With r2SCAN+rVV10, we obtain for MoOF4 adsorbed on amorphous WO3 with an OH density of 4.1 nm⁻², as a model of native W oxide (supercell area of 1.46 nm²) (remark: one patch of a glass that a learned potential made) a closest Mo···O contact, Mo of the molecule to O of the surface of 2.29 angstrom, a closest F···H contact, F of the molecule to H of the surface of 1.70 angstrom and an adsorbate net charge from Bader analysis of -0.05 e. Calculations on Y adatom on free-standing graphene with a divacancy having 4 edge C atoms substituted by N with HSE06+rVV10 on r2SCAN+rVV10 geometries (remark: the same calculation in r2SCAN+rVV10 missed its lab check) yield an E_ads at the most favorable site, referenced to the isolated atom, positive for binding of 8.53 eV, a relative energy of the permeation transition state (reference: isolated atom) of -6.12 eV, a relative energy of the deepest site (zero: adatom on pristine sheet) of -6.84 eV and an energy difference between the penetration transition state and an adatom on the pristine sheet, positive if the transition state is higher of -4.43 eV. Calculations on surface-bound PtF3 on PtSi (011) in the b < a < c axis setting, Si-terminated with detailed balance with unit sticking on RPBE//rev-vdW-DF2 (remark: the same calculation in rev-vdW-DF2 missed its lab check on binding energies; some starts fell apart, so it may be short-lived) yield a lg(k_des/s⁻¹) at T = 200 °C of -27.8, a lg(k_des/s⁻¹) at T = 300 °C of -19.9 and a lg(k_des/s⁻¹) at T = 400 °C of -14.4. With r2SCAN+rVV10, we obtain for Pd adatom on free-standing 1H-MoSe2 monolayer with a Mo monovacancy (at the site where it adsorbs) (remark: this method missed its lab check) an out-of-plane distance from the centre plane of the sheet of 0.20 angstrom. With rev-vdW-DF2, we obtain for a 3-layer stack of H-MoTe2 in AbA BcB AbA stacking (anions in capital letters, lowest plane first, gate-doped equally from both sides, carrier distribution at 300 K, atoms not allowed to move) (remark: not checked against measurements) a proportion of carriers residing in layer 1 from the bottom for a total sheet hole density of 0.3×10¹³ cm⁻² of 0.19, a proportion of carriers residing in layer 2 from the bottom for a total sheet hole density of 0.3×10¹³ cm⁻² of 0.61, a proportion of carriers residing in layer 3 from the bottom for a total sheet hole density of 0.3×10¹³ cm⁻² of 0.19, a fraction of free carriers localised on layer 1 from the bottom at an electron concentration of 0.3×10¹³ cm⁻² of 0.30, a fraction of free carriers localised on layer 2 from the bottom at an electron concentration of 0.3×10¹³ cm⁻² of 0.40 and a fraction of free carriers localised on layer 3 from the bottom at an electron concentration of 0.3×10¹³ cm⁻² of 0.30. Calculations on a Ga atom (bonded to 6 O; 3.75 Å from the defect) at an O vacancy holding one H (charge +1; as H on metal; the missing O was bonded to 3 In and 1 Ga; nearest metals Ga at 1.8 Å, In at 2.3 Å, In at 2.4 Å, Ga at 3.2 Å and In at 3.3 Å) in amorphous In-Ga-O with In:Ga = 1:1 with r²SCAN (remark: such values missed their lab check; a learned potential made the glass) yield a ⁷¹Ga NMR quadrupolar coupling parameter C_Q of -15.3 MHz and an electric field gradient asymmetry parameter of 0.86. With DD-RSH-CAM, we obtain for a nickel interstitial in molybdenite (MoS2) (space group No. 194) (remark: a lower state may be missing; a further charge may be stable; this method missed its lab check) a most positive stable charge state of 2 e and a q_min (lowest stable charge state) of 0.00 e. With HSE06 on r2SCAN geometries, we obtain for an O atom (of a hydroxyl; neighbours In at 2.20 Å (which has 6 O), In at 2.20 Å (4 O), In at 2.25 Å (6 O); H at 0.999 Å; 1.0 Å from the defect) at an O vacancy holding two H (charge +2; as one H on metal and a hydroxyl; the missing O was bonded to 2 In, 1 Ga and 1 Zn; nearest metals In at 2.0 Å, In at 2.2 Å, Ga at 2.2 Å, Zn at 2.9 Å and Ga at 3.4 Å) in non-crystalline In–Ga–Zn oxide with [In]:[Ga]:[Zn] = 3:1:2 (remark: such values missed their lab check; a learned potential made the glass) a C_Q(¹⁷O) of -4.39 MHz and an electric field gradient asymmetry parameter of 0.57. Calculations on the etch step (*CH2)2(*O)SiF + HF(g) → (*CH2)(*O)SiF2 + *CH3 (HF breaking the Si-C back bond; CH2 in place of two of the site's O neighbours) on α-cristobalite SiO2(101) with 4.9 single silanols per nm² (1.63 nm² cell) with transition-state theory on ωB97M-V//r2SCAN+rVV10 (remark: r2SCAN+rVV10 missed its lab check on barriers) yield a log10 of the pseudo-first-order rate constant in s⁻¹ per free site, from the gas at 1 Torr and 25 °C of -25.6, a log10 of the pseudo-first-order rate constant in s⁻¹ per free site, from the gas at 1 Torr and 250 °C of -13.6, a log10 of the pseudo-first-order rate constant in s⁻¹ per free site, from the gas at 1 Torr and 600 °C of -7.1, a log10 of the rate constant (s⁻¹) from the adsorbed state at 25 °C of -25.5, a log10 of the rate constant (s⁻¹) from the adsorbed state at 250 °C of -9.4 and a log10 of the rate constant (s⁻¹) from the adsorbed state at 600 °C of -0.8. With HSE, we obtain for Au on Hf's site in monoclinic HfO2 (space group P21/c) (charge -2, spin 1/2, about C1 symmetry) a spin population summed over all Au atoms of 0.55 electrons, a spin population summed over all Hf atoms of 0.02 electrons and a spin population summed over all O atoms of 0.43 electrons. With r²SCAN, we obtain for a pair made of a chlorine atom occupying a carbon lattice site and a nitrogen atom occupying a carbon lattice site in 4H-SiC (4H phase, q = +2, C lattice site with 4 C–Si distances of 1.88–1.90 Å) (remark: such values missed their lab check) an initial-state C 1s BE shift vs. pristine bulk (one atom, 3.9 Å from defect center) of 1.02 eV, an initial-state C 1s BE shift vs. pristine bulk (one atom, 4.0 Å from defect center) of 1.01 eV, an initial-state C 1s core-level binding-energy shift relative to the perfect crystal (single atom 4.1 Å from the defect center, lower value of the 2 inequivalent sites at that distance) of 0.60 eV and an initial-state ΔEB(C 1s) w.r.t. perfect crystal (one atom at r = 4.1 Å from defect center, higher-valued of 2 site types at this r) of 1.01 eV. With r²SCAN, we obtain for a Zn atom (neighbours O at 1.97, 1.99 and 1.99 Å; H at 1.86 Å; nearest metal Ga at 2.57 Å; 1.86 Å from the defect) at an O vacancy holding one H (charge 0; as H on metal; the missing O was bonded to 2 In and 2 Zn; nearest metals Zn at 1.9 Å, In at 2.1 Å, In at 2.3 Å, Zn at 2.4 Å and Ga at 2.7 Å) in non-crystalline In–Ga–Zn oxide with [In]:[Ga]:[Zn] = 2:1:2 (remark: a learned potential made the glass; it may ionize in a larger cell; this form is never the stable one in HSE06) a s-projected atomic spin population (PAW sphere) of 0.006 electrons, a p contribution to the atom's net spin in its projector augmented-wave (PAW) sphere of 0.025 electrons and a d component of the site-projected spin magnetisation (PAW sphere) of 0.026 electrons. With harmonic transition-state theory on RPBE//rev-vdW-DF2, we obtain for the reaction SiI2OCH3* → SiIOCH3* + I* on Si-terminated TaSi2(10-12) a log10 of the forward rate constant in s⁻¹ at 200 °C of 8.7, a log10 of the forward rate constant in s⁻¹ at 300 °C of 9.3 and a log10 of the forward rate constant in s⁻¹ at 400 °C of 9.7. With RPBE ΔSCF on r2SCAN+rVV10 geometries, we obtain for an F atom (bonded to B; one of 2 alike) of intact adsorbed BF3 on O-covered Ir(111) (0.25 ML, fcc sites, 2×2) (adsorbed at a surface density of 0.98 × 10¹⁴ per cm²) (remark: not checked against measurements; a bond of the surface opens) a chemical shift of the fluorine 1s binding energy relative to fluorine bonded to boron in BF3 vapour, corrected by adding the work function of the adsorbate-free surface of -4.46 eV. Calculations on a surface Rh atom (bonded to 9 Rh, and to C of the adsorbate; 0.1 Å above the adsorbate-free surface's top heavy atom; one of 6 alike) beside reacted Mo(CO)6 (split into C4MoO4 (on Rh) and 2 × CO (on Rh)) on bare Rh(111) (coverage 1.01 per nm²) with r2SCAN+rVV10 (remark: other products may be lower) yield a d_min(Rh–Rh) of 2.62 angstrom, a maximum Rh–Rh bond length of 2.74 angstrom and a length of the Rh-C bond to the adsorbed species of 2.05 angstrom. Calculations on a Si atom (bonded to F and 3 C) of intact adsorbed SiMe3F on p(2×2) asymmetric-dimer reconstruction of clean Si(100) (adsorbed at a surface density of 0.85 × 10¹⁴ per cm²) with r2SCAN+rVV10 (remark: at best metastable, as a reacted form is lower) yield a bonded Si–F distance of 1.70 angstrom, a Si-C bond length (min) of 1.84 angstrom, a largest bond length d(Si–C) of 1.85 angstrom and a vertical offset Δz from the highest non-H atom of the pre-adsorption surface of 2.7 angstrom.